First-principles data

Crystal, Space group, System, Theory, Remark, Result
TaNb₂S₆H₃, "Cm, monoclinic", -, SCAN+rVV10, -, directional harmonic mean hole mass ⟨1/m_h*⟩⁻¹ 0.862 m₀
GdYBi, "I4/mmm, tetragonal", -, HSE06 hybrid DFT, -, magnetization M 2.9 μB/atom
YTa2Si2C, P4/mmm, -, PBEsol+SOC, -, formation energy -0.6 eV per atom
LuGaTe3, Cmc21, -, rVV10, -, lowest optical phonon frequency at Γ (imaginary shown as negative) 25.67 cm-1
Cs₂PdH₄, "I4/mmm, tetragonal", -, GGA-PBEsol, -, atomic volume 24 A^3/atom
Ag₂TlBiCl₆, "R3, rhombohedral", +1% biaxial strain in the (0001) plane, r2SCAN meta-GGA, -, calculated energy band gap 3.1 eV
wurtzite beryllium telluride, -, -, GGA-PBEsol, -, elastic constant C44 33.33 GPa; maximum zone-centre phonon frequency ω_max of the modelled cell 509.6 cm-1; ν_VRH 0.225; v_L (polycrystal) 4.715 km/s; v_t (polycrystal) 2.808 km/s; Debye temperature derived from elastic moduli 329.9 K
La₄Sc₄SeS, "C2/m, monoclinic", -, HSE06 hybrid DFT, -, calculated energy band gap 0.0 eV
TiSn₃Te₇S, "Pm, monoclinic", -, HSE06 hybrid DFT, -, calculated energy band gap 0.0 eV
MgHg2Cd2S5, Imm2, on the lattice of MgHg2Zn2S5, GW (G0W0@PBEsol), -, calculated energy band gap 1.4 eV
In₂Ga₂SbAs₃, "R3m, rhombohedral", -, PET-OMat-S (machine-learned potential), -, lowest optical phonon frequency at Γ (imaginary shown as negative) 33.26 cm-1; mean phonon thermal conductivity κ_ph at a temperature of 300 K 11.92 W m-1 K-1; phonon thermal conductivity perpendicular to the c-axis at 300 K 12.83 W m-1 K-1; average κ_L at 300 K (isotopically pure) 11.99 W m-1 K-1
V2Cu3Ir3, P-6m2, on the lattice of V2Ru3Ir3, r2SCAN meta-GGA, -, phonon-limited basal-plane resistivity at 300 K 56.57 μΩ·cm; phonon-limited electrical resistivity ρ_c at 300 K 33.34 μΩ·cm; electron-phonon coupling constant λ 0.549; electron mean free path at 300 K 3.754 nm
La₄Pd₃O₈, "I4/mmm, tetragonal", +1.6% biaxial strain in the (001) plane, MACE-MPA-0 (machine-learned potential), -, atomic volume 15 A^3/atom
In₃GaTeS₃, "Pm, monoclinic", -, r2SCAN meta-GGA, -, electron band mass 0.38 m₀
Ta₂VMoGa₂, "P4̄m2, tetragonal", on the lattice of Hf2VMoGa2, DFT-LDA, -, N(E) within ~0.2 eV of E_F 0.428 states/eV per atom
Ti₂Sn, "I4/mmm, tetragonal", +3.6% shear strain between [001] and [100], PET-OMAD-S (machine-learned potential), without LO-TO splitting, ω_max(Γ) 270 cm-1
SnVS₃Se, "P3m1, trigonal", -, DFT-LDA, -, formation energy -0.6 eV per atom
CaCN2, P63/mmc, -, GGA-PBEsol, -, calculated energy band gap 3.5 eV
K₂V₂Br₅Cl, "Amm2, orthorhombic", on the lattice of Rb2V2Br5Cl, PET-OMat-S (machine-learned potential), without LO-TO splitting, ω_max(Γ) 286 cm-1
MgCdZn₂S₄, "R3m, rhombohedral", -2.4% uniaxial strain along [11-20], GGA-PBEsol, -, lowest optical phonon frequency at Γ (imaginary shown as negative) 39.92 cm-1; average ε_∞ 5.651; n_∞ (orientational average) 2.377
Mg3YAu4, P4/mmm, on the lattice of Mg3YPd4, MS2, -, N(E) within ~0.2 eV of E_F 0.389 states/eV per atom
CaZnMg₂O₄, "Pmm2, orthorhombic", -, r2SCAN meta-GGA, -, calculated energy band gap 3.3 eV
GeAlSbSe, "P3m1, trigonal", -, SevenNet-0+D3(BJ) (machine-learned potential), -, formation energy -0.3 eV per atom
BaPtGa₃, "I4mm, tetragonal", -, HSE06 hybrid DFT, -, formation energy -0.7 eV per atom